Calculated properties

PBEsol on r2SCAN geometries run on added calcium atom in amorphous SiO2 of normal density made by bond switching, total charge +2, sample mean over the set of cells (remark: not checked against measurements; the glass is a bond-switching model) finished: migration barrier over 10 Å from the lowest-energy site = 1.02 eV
HSE06 on r2SCAN geometries run on Li interstitial in amorphous SiOCN with an H content of 11%, total charge +1, sample mean over the set of cells (remark: not checked against measurements; the glass is a bond-switching model) finished: migration barrier over 10 Å from the lowest-energy site = 0.87 eV
HSE06 on r2SCAN geometries run on one Zn interstitial in phosphorus-doped silica glass with one P per eight Si, total charge 0, sample mean over the set of cells (remark: not checked against measurements; the glass is a bond-switching model; an electronic state is unsure) finished: migration barrier over 10 Å from the lowest-energy site = 2.13 eV
r2SCAN+rVV10 on r2SCAN geometries run on extra zinc atom in CH2-bridged organosilicate glass (SiCOH) with a CH2 bridge fraction of 0.25, total charge 0, sample mean over the set of cells (remark: not checked against measurements; the glass is a bond-switching model) finished: migration barrier over 10 Å from the lowest-energy site = 2.75 eV
r2SCAN+rVV10 on r2SCAN geometries run on an extra In atom in amorphous Al3O3N, charge +1, mean over cells (remark: not checked against measurements; a learned potential made the glass) finished: migration barrier over 10 Å from the lowest-energy site = 3.78 eV
r²SCAN run on interstitial Ru in amorphous Si4O5N2, total charge 0, sample mean over the set of cells (remark: not checked against measurements; a learned potential made the glass) finished: migration barrier over 10 Å from the lowest-energy site = 2.97 eV
DD-PBE0 on r2SCAN geometries run on interstitial Rb in amorphous SiO2, total charge +1, sample mean over the set of cells (remark: the same calculation in r2SCAN missed its lab check; a learned potential made the glass) finished: migration barrier over 10 Å from the lowest-energy site = 0.98 eV
r2SCAN+rVV10 on r2SCAN geometries run on one Mg interstitial in phosphorus-doped silica glass with one P per eight Si, total charge 0, sample mean over the set of cells (remark: not checked against measurements; the glass is a bond-switching model; a lower path may be missing) finished: migration barrier over 10 Å from the lowest-energy site = 2.93 eV
r²SCAN run on an extra Sb atom in amorphous InGaZnO4, charge +5, mean over cells (remark: not checked against measurements; a learned potential made the glass; a saddle is unconfirmed; a lower path may be missing) finished: migration barrier over 10 Å from the lowest-energy site = 5.57 eV
DD-PBE0 on r2SCAN geometries run on interstitial Ru in amorphous LaAlO3, total charge +2, sample mean over the set of cells (remark: not checked against measurements; a learned potential made the glass; a lower path may be missing) finished: migration barrier over 10 Å from the lowest-energy site = 3.47 eV
r2SCAN+rVV10 on r2SCAN geometries run on one Mo interstitial in hydrogenated amorphous silicon carbide, a-SiC:H, at 42% H, total charge 0, sample mean over the set of cells (remark: not checked against measurements; the glass is a bond-switching model; a saddle is unconfirmed; a lower path may be missing) finished: migration barrier over 10 Å from the lowest-energy site = 3.85 eV
PBEsol on r2SCAN geometries run on Ca interstitial in amorphous SiBCN with an H content of 8%, total charge 0, sample mean over the set of cells (remark: not checked against measurements; the glass is a bond-switching model; the guest binds to a flaw of the glass in some cells; a lower path may be missing) finished: migration barrier over 10 Å from the lowest-energy site = 2.49 eV
r2SCAN+rVV10 on r2SCAN geometries run on atomic Na incorporated interstitially in a-C:H ([H] = 36 at.%), total charge 0, sample mean over the set of cells (remark: not checked against measurements; the glass is a bond-switching model; charge or spin leaves the guest in some cells) finished: migration barrier over 10 Å from the lowest-energy site = 1.12 eV
DD-PBE0 on r2SCAN geometries run on additional molybdenum atom in an amorphous Si-rich SiN:H matrix with 13 atomic percent hydrogen, total charge 0, sample mean over the set of cells (remark: not checked against measurements; the glass is a bond-switching model; a lower path may be missing) finished: migration barrier over 10 Å from the lowest-energy site = 4.14 eV
HSE06 on r2SCAN geometries run on interstitial Ge in amorphous SiO2, total charge 0, sample mean over the set of cells (remark: not checked against measurements; a learned potential made the glass; an electronic state is unsure) finished: migration barrier over 10 Å from the lowest-energy site = 2.00 eV
r2SCAN+rVV10 on r2SCAN geometries run on La interstitial in carbon-doped oxide (SiCOH) with CH3:Si = 2:3, total charge +1, sample mean over the set of cells (remark: not checked against measurements; the glass is a bond-switching model; charge or spin leaves the guest in some cells; a saddle is unconfirmed; a lower path may be missing) finished: migration barrier over 10 Å from the lowest-energy site = 3.78 eV